DFT results

Hf<sub>5</sub>Ge<sub>3</sub> in No. 193, In substituting for Ge, sublattice concentration 1/12 | DFT (PBEsol) | electronic density of states near the Fermi level (within about 0.4 eV): 0.499 states/eV per atom
ScOCl (scandium oxychloride), Br substituting for Cl in a sheet, sublattice concentration 1/8 | HSE06 hybrid DFT | E<sub>vac</sub> − E<sub>CBM</sub>: 3.3 eV
HfZrTi2S8 in P-1 | rVV10 | computed E<sub>gap</sub>: 0.3 eV
AcCoOsO<sub>6</sub> in No. 149, neutral H interstitial defect, 27-atom supercell | r2SCAN meta-GGA | electronic density of states near the Fermi level (within about 0.4 eV): 0.230 states/eV per atom | DOS spin polarization near E<sub>F</sub>: 92.85 % | total magnetization of the cell: 7 μ_B | highest spin moment of any atom: 1.354 μ_B
CaCu3 in R-3m, (11-20) surface, 4.1 Å film | DFT (PBEsol) | computed E<sub>gap</sub>: 0.0 eV
NiAgBi2 in P-3m1 | PET-OMat-S (machine-learned potential) (remark: without LO-TO splitting) | highest Γ-point phonon frequency: 173 cm⁻¹
ordered GaAs<sub>0.5</sub>Sb<sub>0.5</sub>(100) slab in No. 31, t<sub>film</sub> = 8.3 Å | HSE06 hybrid DFT | ionisation energy: 5.1 eV
MgSn<sub>2</sub> in No. 189, In substituting for Mg, sublattice concentration 1/12 | DFT (PBEsol) (remark: doubtful) | energy of substitution: 0.1 eV